Relaxed structures from a DFT study of Al on Zn's site next to interstitial H in ZnSe (F-43m)

They can include metastable forms, forms that only their symmetry keeps from distorting, and reference structures, such as a clean host or a free molecule. Many lattices were held, and may come from another functional. Learned potentials proposed many of the starting structures, and made any amorphous part.

A supercell with the defect (1 Al, 1 H, 32 Se and 31 Zn atoms), relaxed in r2SCAN:
65
Lattice="0 11.333 0 -11.333 0 0 0 0 11.333" pbc="T T T"
Zn -5.672 0.014 0.012
Zn -8.502 2.831 0.002
Zn -11.32 5.662 0.011
Zn -2.843 8.49 0.004
Zn -0.007 11.327 0.008
Se -9.918 1.415 1.418
Se -4.234 1.418 1.416
Se -1.412 4.237 1.404
Se -7.078 4.255 1.403
Se -9.917 7.099 1.416
Se -4.261 7.071 1.421
Se -7.095 9.921 1.404
Se -1.428 9.907 1.397
Zn -5.672 2.823 2.82
Zn -0.006 2.825 2.839
Zn -2.882 5.591 2.808
Zn -8.511 5.662 2.82
Zn -5.741 8.451 2.807
Zn -8.507 11.326 2.84
Zn -0.041 8.514 2.874
Zn -2.82 11.293 2.874
Se -7.095 1.429 4.245
Se -9.904 4.238 4.245
Se -1.395 6.949 4.228
Se -4.384 9.938 4.228
Se -1.426 1.437 4.26
Se -4.273 4.23 4.263
Se -7.103 7.06 4.263
Se -9.896 9.906 4.26
H -1.542 9.79 4.375
Al -2.477 8.855 5.311
Zn -5.741 0.026 5.715
Zn -8.486 2.847 5.68
Zn -2.843 2.829 5.676
Zn -11.307 5.592 5.715
Zn -5.594 5.739 5.684
Zn -8.503 8.49 5.676
Zn -0.04 11.293 5.653
Se -4.08 7.253 6.913
Se -9.916 1.418 7.067
Se -4.261 1.412 7.095
Se -1.43 4.231 7.106
Se -7.042 4.29 7.064
Se -9.921 7.071 7.095
Se -7.103 9.904 7.107
Se -1.394 9.938 7.217
Zn -2.851 5.739 8.427
Zn -5.594 8.482 8.428
Zn -8.511 0.014 8.505
Zn -11.32 2.823 8.505
Zn -5.669 2.856 8.502
Zn -8.476 5.664 8.502
Zn -2.881 0.025 8.574
Zn -11.307 8.451 8.574
Se -7.078 1.43 9.912
Se -1.412 1.429 9.929
Se -9.904 4.256 9.911
Se -4.23 4.29 9.876
Se -7.043 7.103 9.876
Se -1.43 7.06 9.936
Se -9.904 9.921 9.929
Se -4.273 9.904 9.936
Zn -2.847 2.846 11.32
Zn -5.669 5.664 11.31
Zn -8.487 8.486 11.32

A supercell with the defect (1 Al, 1 H, 32 Se and 31 Zn atoms), relaxed in HSE06:
65
Lattice="0 11.333 0 -11.333 0 0 0 0 11.333" pbc="T T T"
Zn -5.673 0.013 0.015
Zn -8.504 2.829 0.004
Zn -11.32 5.66 0.013
Zn -2.844 8.489 0.001
Zn -0.009 11.324 0.011
Se -9.92 1.413 1.421
Se -4.232 1.418 1.416
Se -1.413 4.238 1.408
Se -7.08 4.253 1.405
Se -9.916 7.101 1.415
Se -4.262 7.07 1.42
Se -7.095 9.92 1.408
Se -1.43 9.904 1.399
Zn -5.673 2.819 2.819
Zn -0.009 2.824 2.842
Zn -2.883 5.597 2.809
Zn -8.515 5.66 2.818
Zn -5.736 8.45 2.809
Zn -8.51 11.324 2.843
Zn -0.038 8.516 2.872
Zn -2.817 11.296 2.873
Se -7.095 1.426 4.247
Se -9.907 4.238 4.247
Se -1.398 6.956 4.23
Se -4.377 9.936 4.23
Se -1.428 1.435 4.263
Se -4.275 4.23 4.263
Se -7.103 7.058 4.262
Se -9.898 9.904 4.264
H -1.535 9.798 4.366
Al -2.472 8.861 5.306
Zn -5.735 0.024 5.716
Zn -2.844 2.832 5.678
Zn -8.482 2.851 5.681
Zn -11.309 5.598 5.716
Zn -5.591 5.742 5.685
Zn -8.501 8.488 5.678
Zn -0.038 11.296 5.652
Se -4.07 7.263 6.902
Se -9.915 1.418 7.066
Se -4.262 1.413 7.096
Se -1.429 4.23 7.108
Se -7.04 4.293 7.065
Se -9.92 7.071 7.096
Se -7.103 9.904 7.108
Se -1.397 9.936 7.211
Zn -2.853 5.742 8.422
Zn -5.591 8.48 8.422
Zn -8.514 0.014 8.507
Zn -11.32 2.819 8.507
Zn -5.671 2.856 8.504
Zn -8.477 5.662 8.504
Zn -2.884 0.023 8.571
Zn -11.309 8.45 8.57
Se -7.079 1.428 9.913
Se -1.414 1.426 9.929
Se -9.904 4.253 9.913
Se -4.231 4.293 9.874
Se -7.04 7.101 9.874
Se -1.43 7.058 9.935
Se -9.907 9.92 9.929
Se -4.276 9.902 9.936
Zn -2.848 2.851 11.316
Zn -5.671 5.662 11.31
Zn -8.482 8.485 11.316

A supercell with the defect (1 Al, 1 H, 32 Se and 31 Zn atoms), relaxed in PBEsol:
65
Lattice="0 11.333 0 -11.333 0 0 0 0 11.333" pbc="T T T"
Zn -5.673 0.018 0.014
Zn -8.509 2.824 0.009
Zn -11.315 5.66 0.014
Zn -2.847 8.486 0.001
Zn -0.012 11.321 0.013
Se -9.925 1.409 1.425
Se -4.231 1.418 1.415
Se -1.41 4.236 1.403
Se -7.081 4.252 1.401
Se -9.915 7.103 1.415
Se -4.264 7.07 1.419
Se -7.099 9.924 1.402
Se -1.432 9.901 1.4
Zn -5.674 2.819 2.816
Zn -0.013 2.822 2.846
Zn -2.881 5.591 2.804
Zn -8.515 5.659 2.815
Zn -5.743 8.453 2.804
Zn -8.512 11.321 2.845
Zn -0.04 8.517 2.874
Zn -2.816 11.293 2.873
Se -7.098 1.43 4.243
Se -9.904 4.235 4.244
Se -1.384 6.941 4.218
Se -4.392 9.949 4.217
Se -1.432 1.433 4.265
Se -4.274 4.23 4.261
Se -7.104 7.059 4.26
Se -9.9 9.902 4.265
H -1.531 9.801 4.363
Al -2.484 8.849 5.315
Zn -5.742 0.029 5.714
Zn -2.847 2.832 5.68
Zn -8.481 2.852 5.682
Zn -11.304 5.591 5.715
Zn -5.593 5.74 5.681
Zn -8.501 8.486 5.68
Zn -0.039 11.294 5.651
Se -4.075 7.258 6.908
Se -9.914 1.419 7.064
Se -4.264 1.414 7.097
Se -1.427 4.229 7.108
Se -7.04 4.293 7.064
Se -9.918 7.069 7.097
Se -7.103 9.906 7.107
Se -1.385 9.948 7.223
Zn -2.848 5.74 8.427
Zn -5.593 8.485 8.426
Zn -8.514 0.018 8.507
Zn -11.315 2.819 8.508
Zn -5.672 2.857 8.506
Zn -8.475 5.661 8.505
Zn -2.88 0.029 8.575
Zn -11.304 8.453 8.574
Se -7.08 1.432 9.914
Se -1.41 1.43 9.931
Se -9.901 4.253 9.915
Se -4.23 4.293 9.874
Se -7.04 7.103 9.874
Se -1.427 7.059 9.936
Se -9.903 9.923 9.931
Se -4.274 9.906 9.936
Zn -2.848 2.851 11.316
Zn -5.672 5.661 11.309
Zn -8.482 8.485 11.315

A supercell with the defect (1 Al, 1 H, 32 Se and 31 Zn atoms), relaxed in RPBE:
65
Lattice="0 11.333 0 -11.333 0 0 0 0 11.333" pbc="T T T"
Zn -5.675 0.019 0.017
Zn -8.512 2.821 0.013
Zn -11.314 5.658 0.017
Zn -2.847 8.486 0.003
Zn -0.015 11.32 0.014
Se -9.927 1.407 1.427
Se -4.227 1.422 1.412
Se -1.411 4.236 1.405
Se -7.082 4.252 1.4
Se -9.912 7.107 1.412
Se -4.264 7.068 1.421
Se -7.097 9.922 1.405
Se -1.433 9.9 1.401
Zn -5.675 2.817 2.814
Zn -0.014 2.821 2.848
Zn -2.888 5.589 2.808
Zn -8.517 5.658 2.814
Zn -5.744 8.445 2.808
Zn -8.513 11.318 2.847
Zn -0.041 8.508 2.874
Zn -2.826 11.293 2.874
Se -7.097 1.427 4.244
Se -9.905 4.237 4.245
Se -1.398 6.944 4.23
Se -4.389 9.936 4.229
Se -1.433 1.432 4.266
Se -4.28 4.227 4.265
Se -7.106 7.053 4.265
Se -9.9 9.9 4.266
H -1.532 9.801 4.363
Al -2.473 8.861 5.305
Zn -5.744 0.025 5.72
Zn -2.847 2.831 5.68
Zn -8.474 2.859 5.683
Zn -11.308 5.59 5.721
Zn -5.577 5.756 5.688
Zn -8.502 8.486 5.681
Zn -0.04 11.293 5.66
Se -4.043 7.29 6.877
Se -9.911 1.422 7.061
Se -4.264 1.412 7.097
Se -1.432 4.227 7.113
Se -7.03 4.302 7.062
Se -9.921 7.069 7.098
Se -7.106 9.901 7.113
Se -1.397 9.936 7.222
Zn -2.854 5.756 8.41
Zn -5.577 8.478 8.411
Zn -8.516 0.02 8.509
Zn -11.313 2.817 8.509
Zn -5.672 2.857 8.505
Zn -8.475 5.661 8.505
Zn -2.887 0.024 8.577
Zn -11.308 8.447 8.577
Se -7.08 1.433 9.915
Se -1.411 1.428 9.93
Se -9.9 4.252 9.915
Se -4.228 4.303 9.864
Se -7.031 7.105 9.864
Se -1.432 7.054 9.939
Se -9.906 9.924 9.93
Se -4.28 9.901 9.939
Zn -2.85 2.859 11.307
Zn -5.673 5.66 11.308
Zn -8.475 8.484 11.307
